Simulation summary

Ca3PdGa3Sn2 (P-62m)
functional: r²SCAN
CIELAB lightness L*: 82
colour parameter a*: -4
CIELAB b*: 8
C* value in CIELAB color space: 8